First-principles data

LAK on r²SCAN geometries gives a Ga atom (with a share of the trapped electrons; neighbours O at 1.99, 2.05, 2.06 and 2.18 Å; nearest metal Ga at 2.64 Å; 1.58 Å from the defect) at an O vacancy with one H 2.1 Å away (charge -1; as H on metal; the missing O was bonded to 2 Ga and 1 Zn; the metals nearest to the vacant site are Ga at 1.6 Å, Zn at 1.9 Å, Ga at 1.9 Å, Ga at 2.7 Å and Zn at 3.4 Å) in amorphous InGaZnO_x (In/Ga/Zn molar ratio 2/1/1) (remark: such values missed their lab check; a learned potential made the glass; it may ionize in a larger cell; metals trap two of the electrons, and in HSE06 such forms are almost never as stable as charge +1) a C_Q (e²qQ/h) of ⁷¹Ga of -16.5 MHz and a quadrupole asymmetry parameter η of 0.47.
LAK on r²SCAN geometries predicts that a Ga atom (bonded to 4 O; 3.95 Å from the defect) at interstitial H (charge -1; as a hydroxyl; nearest metals Ga at 2.4 Å, In at 2.8 Å, Zn at 2.9 Å, Zn at 3.0 Å and Ga at 3.6 Å) in amorphous InGaZnO_x (In/Ga/Zn molar ratio 3/2/1) (remark: such values missed their lab check; a learned potential made the glass; it may ionize in a larger cell; metals trap two of the electrons, and in HSE06 such forms are almost never as stable as charge +1; includes a lasting rearrangement of the glass) has a C_Q (e²qQ/h) of ⁷¹Ga of 9.4 MHz.
HSE06 on r²SCAN geometries gives a Ga atom (neighbours O at 1.82, 1.84, 1.90 and 1.94 Å; nearest metal Zn at 2.84 Å; 3.3 Å from the defect) at interstitial H (charge +1; as a hydroxyl; nearest metals Ga at 2.3 Å, Ga at 2.6 Å, Ga at 2.7 Å, Ga at 3.1 Å and Ga at 3.3 Å) in a-Ga-Zn-O (cation ratio Ga:Zn = 2:1) (remark: such values missed their lab check; a learned potential made the glass; includes a lasting rearrangement of the glass) a C_Q (e²qQ/h) of ⁷¹Ga of 25.6 MHz and a quadrupole asymmetry parameter η of 0.83.
r²SCAN predicts that a Ga atom (bonded to 4 O at 1.79 to 1.89 Å) (the higher in coupling of 2 such) in a-Ga-Zn-O (cation ratio Ga:Zn = 5:1) (defect-free, quenched sample 6) (remark: such values missed their lab check; a learned potential made the glass) has a C_Q (e²qQ/h) of ⁷¹Ga of -9.9 MHz and a quadrupole asymmetry parameter η of 0.83.
HSE06 on r²SCAN geometries predicts that a Ga atom (bonded to 4 O at 1.86 to 1.87 Å) in a-In-Ga-O (cation ratio In:Ga = 1:5) (defect-free, quenched sample 8) (remark: such values missed their lab check; a learned potential made the glass) has a C_Q (e²qQ/h) of ⁷¹Ga of -15.9 MHz.
r²SCAN gives a Ga atom (bonded to 5 O; 3.89 Å from the defect) at an O vacancy (charge 0; the missing O was bonded to 3 Ga; nearest metals Ga at 1.4 Å, Ga at 1.5 Å, Ga at 2.8 Å, Ga at 3.2 Å and Ga at 3.3 Å) in Ga2O3 with an amorphous structure (remark: such values missed their lab check; a learned potential made the glass) a C_Q (e²qQ/h) of ⁷¹Ga of -7.1 MHz and a quadrupole asymmetry parameter η of 0.69.
HSE06 on r²SCAN geometries gives a Ga atom (neighbours O at 1.79, 1.85, 1.85 and 2.00 Å; nearest metal Ga at 2.84 Å; 3.05 Å from the defect) at an O vacancy (charge +2; the missing O was bonded to 1 In and 2 Ga; nearest metals Ga at 2.0 Å, In at 2.4 Å, Ga at 3.0 Å, Ga at 3.1 Å and Ga at 3.2 Å) in amorphous InGaZnO_x (In/Ga/Zn molar ratio 1/2/1) (remark: such values missed their lab check; a learned potential made the glass) a C_Q (e²qQ/h) of ⁷¹Ga of 33.8 MHz and a quadrupole asymmetry parameter η of 0.63.
r²SCAN gives a Ga atom (bonded to 4 O; 3.09 Å from the defect) at an O vacancy holding one H (charge -1; as H on metal; the missing O was bonded to 2 In and 1 Zn; nearest metals In at 1.8 Å, In at 1.9 Å, Zn at 2.2 Å, Ga at 3.3 Å and Zn at 3.5 Å) in amorphous InGaZnO4 (cooled at 3 K/ps) (remark: such values missed their lab check; a learned potential made the glass; it may ionize in a larger cell; metals trap two of the electrons, and in HSE06 such forms are almost never as stable as charge +1) a C_Q (e²qQ/h) of ⁷¹Ga of 15.9 MHz and a quadrupole asymmetry parameter η of 0.67.
HSE06 on r²SCAN geometries predicts that a Ga atom (bonded to 5 O at 1.81 to 2.03 Å) in amorphous Ga-Zn oxide (Ga:Zn = 1:1) (defect-free, quenched sample 3) (remark: such values missed their lab check; a learned potential made the glass) has a C_Q (e²qQ/h) of ⁷¹Ga of -18.6 MHz.
r²SCAN predicts that a Ga atom (bonded to 4 O; 3.25 Å from the defect) at an O vacancy holding one H (charge +1; as H on metal; the missing O was bonded to 1 Ga and 3 Zn; nearest metals Ga at 1.8 Å, Zn at 2.0 Å, Zn at 2.3 Å, Zn at 2.8 Å and Ga at 3.4 Å) in amorphous InGaZnO_x (In/Ga/Zn molar ratio 1/3/6) (remark: such values missed their lab check; a learned potential made the glass) has a C_Q (e²qQ/h) of ⁷¹Ga of 18.1 MHz and a quadrupole asymmetry parameter η of 0.64.
HSE06 on r²SCAN geometries gives a Ga atom (bonded to 4 O at 1.83 to 1.85 Å) in amorphous InGaZnO_x (In/Ga/Zn molar ratio 3/1/1) (defect-free, quenched sample 5) (remark: such values missed their lab check; a learned potential made the glass) a C_Q (e²qQ/h) of ⁷¹Ga of -7.5 MHz.
r²SCAN gives a Ga atom (neighbours O at 1.87, 1.88, 1.94 and 2.22 Å; H at 1.73 Å; nearest metal Zn at 2.99 Å; 1.73 Å from the defect) at an O vacancy holding two H (charge +2; as one H on metal and a hydroxyl; the missing O was bonded to 1 In, 1 Ga and 1 Zn; nearest metals Ga at 2.0 Å, In at 2.2 Å, Zn at 2.2 Å, Ga at 3.2 Å and Ga at 3.8 Å) in amorphous In-Ga-Zn oxide (In:Ga:Zn = 1:4:1) (remark: such values missed their lab check; a learned potential made the glass) a C_Q (e²qQ/h) of ⁷¹Ga of -20.8 MHz and a quadrupole asymmetry parameter η of 0.86.